Simulation summary

Task: estimate the r2SCAN+rVV10 result for a freestanding (001)-oriented monoclinic Hf0.5Zr0.5O2 (P21/c) thin film with a thickness of 6 cation layers (alternating planes of hafnium and zirconium, uptake of 4 H2O per 27 Å² cell on each face) (remark: this method missed its lab check).
Answer: surface energy γ (mean of both faces, relative to the crystal and free H2O at 0 K) -1.02 J/m² and E_ads per H2O on the clean slab (negative if exothermic) -1.221 eV

Task: estimate the HSE06 on r2SCAN+rVV10 geometries result for a freestanding (001)-oriented monoclinic HfO2 (P21/c) thin film with a thickness of 6 cation layers (clean surface, 1×2 supercell) (remark: not checked against measurements).
Answer: surface energy γ (mean of both faces) 1.50 J/m², energy difference E − Em (m: bulk monoclinic P21/c phase) 411.9 meV per cation and magnitude of the vacuum-level offset between the two faces 0.00 eV

Task: estimate the PBEsol on r2SCAN+rVV10 geometries result for a vacuum-separated ZrO2 (001) slab containing 3 cation planes and constructed from the non-centrosymmetric orthorhombic structure (space group Pca2_1) (polar axis: c, supercell: 1×2, negative-to-positive face transfer: 1 O²⁻ per 53 Å²) (remark: not checked against measurements; it may have no barrier to the lower form; only metastable).
Answer: surface energy γ (mean of both faces) 1.76 J/m², energy difference E − Em (m: bulk monoclinic P21/c phase) 1032.3 meV per cation and vacuum-level shift on going from the negatively to the positively polarised face 0.63 eV

Task: estimate the PBEsol on r2SCAN+rVV10 geometries result for a freestanding (100)-oriented film of SnO2 in the α-PbO2 structure (Pbcn, 4 cation layers thick) (hkl relative to a 4.7 Å × 5.7 Å × 5.2 Å cell, unpassivated) (remark: not checked against measurements).
Answer: surface energy γ (mean of both faces) 1.72 J/m², ΔE vs. bulk rutile (P42/mnm) 846.7 meV per cation, excess energy of the underlying bulk polymorph over bulk rutile (P42/mnm) 42.4 meV per cation and magnitude of the vacuum-level offset between the two faces 0.00 eV

Q: What does LDA on r2SCAN+rVV10 geometries give for anatase TiO2 (110) (bulk I41/amd, free-standing slab, 4 cation layers) (no adsorbates) (remark: not checked against measurements)?
A: The surface energy γ (mean of both faces) is 1.26 J/m² and the magnitude of the vacuum-level offset between the two faces is 0.00 eV.

Q: What does one-shot HSE06 on r2SCAN+rVV10 orbitals and geometries give for a freestanding (001)-oriented film of θ-phase Al2O3 (C2/m, 6 cation layers thick) (Miller indices referred to a 11.8 × 2.9 × 5.6 Å cell, under +2% biaxial strain, clean surfaces) (remark: not checked against measurements)?
A: The surface energy γ (mean of both faces, relative to the equally strained crystal) is 1.65 J/m², the energy relative to the bulk α (corundum, R-3c) phase without strain is 369.2 meV per cation and the energy of the equally strained crystal that it was cut from relative to the bulk α (corundum, R-3c) phase without strain is 64.9 meV per cation.

Q: What does HSE06 on r2SCAN+rVV10 geometries give for a free-standing (0001) film of 6 cation layers cut from layered hexagonal (P63/mmc) GaN (hkl relative to a 3.3 Å × 3.3 Å × 4.7 Å cell, unpassivated) (remark: not checked against measurements)?
A: The surface energy γ (mean of both faces) is 0.32 J/m², the energy above the bulk wurtzite phase (P63mc) is 556.4 meV per cation, the energy of the crystal that it was cut from relative to the bulk wurtzite (P63mc) phase is 493.2 meV per cation and the magnitude of the vacuum-level offset between the two faces is 0.01 eV.

Task: estimate the r2SCAN+rVV10 result for a free-standing (100) film of 6 cation layers cut from rock salt (Fm-3m) AlN (bare) (remark: not checked against measurements).
Answer: surface energy γ (mean of both faces) 1.81 J/m², energy above the bulk wurtzite phase (P63mc) 595.3 meV per cation, energy of the crystal that it was cut from relative to the bulk wurtzite (P63mc) phase 289.1 meV per cation and magnitude of the vacuum-level offset between the two faces 0.01 eV

Task: estimate the RPBE//rev-vdW-DF2 result for CuAl(201) in C2/m (outer planes as cut: Al/Al/AlCu/Cu3 at depths of 0.0/0.7/0.8/1.5 Å, axes: 12.1 × 4.1 × 6.9 Å) (remark: not checked against measurements).
Answer: surface energy γ (at mid-range chemical potentials) 1.23 J/m²

Q: What does RPBE on rescaled PBEsol geometries give for the crystal surface cut parallel to the (3 2 -1) plane of WSi2 (C11b structure, unreconstructed, vicinal to (110), second lowest-energy edge termination in PBEsol at midway chemical potentials, whose least coordinated atom is Si with 5 neighbours, with 1 more Si atom per period than the crystal and its terraces would have) (remark: not checked against measurements)?
A: The surface energy γ (chemical potentials midway between the pure elements' limits) is 2.22 J/m².

Task: estimate the r2SCAN on r2SCAN+rVV10 geometries result for a free-standing rock-salt (Fm-3m) MgO(100) slab with 8 cation layers (cell: 2×2, cell area: 35 Å², H2O uptake: 1 per face per cell) (remark: the same calculation in r2SCAN+rVV10 missed its lab check).
Answer: surface energy γ (mean of both faces, relative to the crystal and free H2O at 0 K) 0.83 J/m² and E_ads per H2O on the clean slab (negative if exothermic) -0.572 eV

Q: What does LDA on rescaled PBEsol geometries give for Mo(301) in Im-3m (unreconstructed (100) vicinal) (remark: not checked against measurements)?
A: The surface energy γ is 3.60 J/m².
Experiment gives Mo (Im-3m) a mean surface energy of 1.96 J/m² (at melting point).